gaseous RuO3(OSi(OSiH3)3)(OH) was studied in ωB97X-D3(BJ) (remark: a species has a lower, rearranged form), where its dipole moment equals 0.40 D. Within scalar-relativistic r2SCAN, an isolated system of one neutral cobalt atom and one neutral cadmium atom (most stable electronic state found, plus sign indicates excess positive charge on the Cd side) is found to have a dipole moment (0.7 Å apart) of 1.65 D, a dipole moment (0.8 Å apart) of 2.03 D, a dipole moment (0.9 Å apart) of 2.24 D, a dipole moment (1 Å apart) of 1.89 D, a dipole moment (1.1 Å apart) of -0.01 D and a dipole moment (1.2 Å apart) of -0.52 D. Within scalar-relativistic r2SCAN, an isolated system of one neutral arsenic atom and one neutral strontium atom (most stable electronic state found, plus sign indicates excess positive charge on the Sr side) is found to have a dipole moment (0.3 Å apart) of 0.94 D, a dipole moment (0.35 Å apart) of -0.92 D, a dipole moment (0.4 Å apart) of 1.09 D, a dipole moment (0.45 Å apart) of 2.17 D, a dipole moment (0.5 Å apart) of 1.85 D and a dipole moment (0.6 Å apart) of 2.75 D. Within PBE0-D3(BJ), gaseous AsBr is found to have a dipole moment of 1.04 D, a HOMO energy of -6.68 eV, a calculated HOMO-LUMO gap of 3.70 eV, a zero-point energy of 1.9 kJ/mol, a standard entropy at 298 K of 259 J/(mol K) and a harmonic wavenumber of the strongest infrared band of 314 cm-1. Within ωB97M-V without VV10//ωB97X-D3(BJ), gaseous [InF3]2 (name: indium trifluoride dimer) is found to have a dipole moment of 0.00 D. an isolated system of one neutral palladium atom and one neutral tungsten atom (most stable electronic state found, plus sign indicates excess positive charge on the W side) was studied in scalar-relativistic r2SCAN, where its dipole moment (0.9 Å apart) equals 2.29 D, its dipole moment (1 Å apart) equals 2.28 D, its dipole moment (1.1 Å apart) equals 2.18 D, its dipole moment (1.2 Å apart) equals 1.28 D, its dipole moment (1.3 Å apart) equals 1.38 D and its dipole moment (1.4 Å apart) equals 0.27 D. Within scalar-relativistic r2SCAN, an isolated system of one neutral nitrogen atom and one neutral tungsten atom (most stable electronic state found, plus sign indicates excess positive charge on the W side) is found to have a dipole moment (0.5 Å apart) of -1.16 D, a dipole moment (0.6 Å apart) of -0.73 D, a dipole moment (0.7 Å apart) of -0.05 D, a dipole moment (0.8 Å apart) of 0.61 D, a dipole moment (0.9 Å apart) of -2.65 D and a dipole moment (1 Å apart) of -1.66 D. an isolated system of one neutral hydrogen atom and one neutral selenium atom (most stable electronic state found, plus sign indicates excess positive charge on the Se side) was studied in scalar-relativistic r2SCAN, where its dipole moment (1.2 Å apart) equals -0.63 D.